Computed values

Ba2MnRhO6 (C2/m) | r2SCAN+U | calculated density 6.16 g/cm³ | decomposition energy ΔE<sub>d</sub> (compound minus competing phases) 33 meV atom⁻¹
orthorhombic Ca<sub>4</sub>NiPt<sub>4</sub>Ag (No. 47), NSP calculation | r2SCAN meta-GGA | calculated density 8.84 g/cm³ | atomisation energy per atom 4.64 eV atom⁻¹ | N(E<sub>F</sub>) 0.36 per eV per atom
rhombohedral CsBaAlF<sub>6</sub> (No. 166) | r2SCAN meta-GGA | formation energy per atom -3.86 eV atom⁻¹
orthorhombic SrCaCdSb<sub>2</sub> (No. 36) | r2SCAN+rVV10 | calculated density 5.20 g/cm³ | atomisation energy per atom 3.24 eV atom⁻¹
cubic ScCo<sub>2</sub>Zn (No. 225) | r2SCAN meta-GGA | calculated density 7.05 g/cm³ | decomposition energy ΔE<sub>d</sub> (compound minus competing phases) 174 meV atom⁻¹ | atomisation energy per atom 3.82 eV atom⁻¹ | N(E<sub>F</sub>) 0.61 per eV per atom
Ba3CaSe4 (P3m1) | r2SCAN meta-GGA | calculated density 4.51 g/cm³ | atomisation energy per atom 4.57 eV atom⁻¹
trigonal Hf<sub>3</sub>Bi (No. 164) | r2SCAN+rVV10 | net magnetic moment μ 0.00 Bohr magnetons per atom
beta-gallium monoselenide | DFT (PBE) | calculated density 4.30 g/cm³ | decomposition energy ΔE<sub>d</sub> (compound minus competing phases) -92 meV atom⁻¹ | atomisation energy per atom 3.22 eV atom⁻¹ [expt.: density = 5.03 g/cm³ (hexagonal)]
Ca5Lu4O11 (C2/m) | r2SCAN meta-GGA | calculated density 6.59 g/cm³ | decomposition energy ΔE<sub>d</sub> (compound minus competing phases) 40 meV atom⁻¹ | atomisation energy per atom 6.45 eV atom⁻¹
tetragonal Sr<sub>4</sub>CrOsTc<sub>2</sub>O<sub>12</sub> (No. 83) | r2SCAN+U | net magnetic moment μ 0.00 Bohr magnetons per atom
monoclinic NaAgO<sub>2</sub> (No. 14) | r2SCAN meta-GGA | calculated density 5.23 g/cm³ | decomposition energy ΔE<sub>d</sub> (compound minus competing phases) 30 meV atom⁻¹ | atomisation energy per atom 3.17 eV atom⁻¹
tetragonal lithium calcium germanate (No. 121) | HSEsol | formation energy per atom -2.39 eV atom⁻¹
monoclinic Li<sub>2</sub>YBiI<sub>6</sub> (No. 11) | r2SCAN meta-GGA | calculated density 4.76 g/cm³ | decomposition energy ΔE<sub>d</sub> (compound minus competing phases) 53 meV atom⁻¹ | atomisation energy per atom 2.94 eV atom⁻¹
orthorhombic Fe<sub>2</sub>NiPd<sub>2</sub>Pt<sub>3</sub> (No. 25) | r2SCAN meta-GGA | maximum local magnetic moment 3.56 μ_B | saturation magnetization 1.02 T | absolute spin polarisation at the Fermi level 52 % | energy of the lowest non-ferromagnetic order relative to the ferromagnetic state 10 meV per magnetic atom
orthorhombic ordered BaMnSb<sub>0.5</sub>As<sub>1.5</sub> (No. 44) | r2SCAN meta-GGA | average volume per atom 26.9 Å³/atom
tetragonal CsCaBi (No. 129) | DFT (PBE) | calculated density 4.55 g/cm³ | decomposition energy ΔE<sub>d</sub> (compound minus competing phases) -109 meV atom⁻¹ | atomisation energy per atom 2.46 eV atom⁻¹
orthorhombic KVMoO<sub>6</sub> (No. 62), gap: own, wavelength: 589, thickness: 500 | r2SCAN with independent particles and r2SCAN's gap | difference in optical absorption threshold between polarizations 0.19 eV | α(589 nm) 0.00 per μm | ε<sub>∞</sub> (IPA) 4.68 | Abbe's number 12.3
tetragonal MgRhGe (No. 129) | DFT (PBEsol) | average volume per atom 16.8 Å³/atom
cubic Cs<sub>2</sub>TlScBr<sub>6</sub> (No. 225) | HSE06 hybrid DFT | calculated smallest direct gap 3.93 eV
monoclinic sodium hexafluoroscandate | DFT (PBE) | formation energy per atom -3.25 eV atom⁻¹
Li3Mo3O8 (R3m), double counting: following, kelvin: 600 | PBEsol+DMFT at 600 K, paramagnetic | DMFT spectral gap in the paramagnetic state 0.0 eV | m*/m<sub>DFT</sub> from DMFT 1.4 | Sommerfeld parameter γ per f.u. in dynamical mean-field theory (DMFT) 45.6 mJ/(mol K²) | largest long-lived local moment along one axis in paramagnetic DMFT 0.3 μ_B | largest equal-time local moment ⟨m_z²⟩^(1/2) from dynamical mean-field theory (DMFT) 1.61 μ_B
rhombohedral CrV<sub>2</sub>N<sub>3</sub> (No. 166) | DFT (PBE) | maximum local magnetic moment 0.92 μ_B | saturation magnetization 0.00 T | absolute spin polarisation at the Fermi level 0.0 % | energy of the lowest non-ferromagnetic order relative to the ferromagnetic state -30 meV per magnetic atom
hexagonal CrPS<sub>3</sub> (No. 173) | DFT (PBE) | average volume per atom 19.6 Å³/atom
tetragonal MnPt<sub>2</sub>Zn (No. 123) | r2SCAN meta-GGA | formation energy per atom -0.68 eV atom⁻¹
cubic NaLi<sub>4</sub>Ba (No. 216) | r2SCAN meta-GGA | average volume per atom 31.5 Å³/atom
Na9(N3)I8 (P-31m) | DFT (PBE) | average volume per atom 31.2 Å³/atom
orthorhombic AgHgSBr (No. 26) | r2SCAN with spin-orbit coupling | VB-edge spin splitting Δ<sub>v</sub> from r2SCAN 42 meV | CBM spin splitting (r2SCAN) 0.000 meV | α<sub>R</sub> (CBM, r2SCAN) 0.02 eV Å | valley splitting at the valence band maximum (r2SCAN) 42 meV
GaSCl (Pmn21) | DFT (PBE) | formation energy per atom -0.91 eV atom⁻¹
monoclinic W<sub>2</sub>O<sub>5</sub>Cl<sub>2</sub> (No. 15) | r2SCAN+rVV10 | bulk modulus 45 GPa
hexagonal CoH<sub>3</sub>TeO<sub>6</sub> (No. 173), compare: mixture | RPBE against the same mixture | RPBE energy relative to the mixture of competing phases 20 meV atom⁻¹
monoclinic CuNiO(PO<sub>4</sub>) (No. 12), compare: mixture | RPBE against the same mixture | RPBE energy relative to the mixture of competing phases 28 meV atom⁻¹
orthorhombic NaTlTaF<sub>7</sub> (No. 63) | r2SCAN meta-GGA | average volume per atom 15.5 Å³/atom